Sc in place of Hf at the 180° domain wall on (010) in polar orthorhombic (Pca21) Hf0.5Zr0.5O2 (with the tetragonal pattern reversed and the polar layers in register, which is locally Pbca, cations ordered in planes that alternate along c, charge -1, defect at (0, 0, 0) of the non-polar parent's cell, one defect per 53 Å² of wall) was studied in LDA on r2SCAN+rVV10 geometries (remark: not checked against measurements; uncorrected for its images' field, which can attract the wall), where its defect binding energy at the domain wall, where positive values favour binding equals 0.015 eV and its abs(E_domain 1 − E_domain 2) of the defect equals 0.002 eV.
adsorbed Cu cluster of size n = 5 on Si(111) whose top Si atoms each carry one H (lowest-energy isomer identified, without surface reaction) was studied in r2SCAN+rVV10 (remark: this method missed its lab check; an atom lies within the surface; includes the cost of raising sunken adatoms to the surface; a larger cell may hold a lower, longer shape; rests on an intact structure that is metastable against reacting with the surface), where its binding energy per atom relative to isolated adatoms (positive = bound) equals 0.40 eV and its detachment energy of one atom to an isolated adatom equals 0.56 eV.
Within RPBE//r2SCAN+rVV10, the reaction PH2* → PH* + H* (decomposition of an adsorbed fragment; the group's H moves to a surface As atom that is three or more bonds from its site, and its P atom bonds to a surface Ga atom that is two bonds from its site) at a threefold atom at the trench's edge and the dimer atom that it bears (Ga-PH2 and As-H) on otherwise clean GaAs(001)-β2(2×4) (2.55 nm² cell) (remark: r2SCAN+rVV10 missed its lab check on barriers) is found to have a forward activation energy of 1.08 eV and a reverse activation barrier Ea(rev) of 0.19 eV.
Oxygen-site carbon next to aluminum-site carbon in α-Al2O3 (R-3c) (defect charge +3, C1 point symmetry) was studied in HSE06 at r2SCAN's lattice (remark: the structure may be metastable in r2SCAN), where its average distance to 2 neighbouring O atoms from the defect C whose closest O is nearer equals 1.394 Å and its mean C–O distance over 2 neighbors of the defect C with the longer nearest-O distance equals 1.475 Å.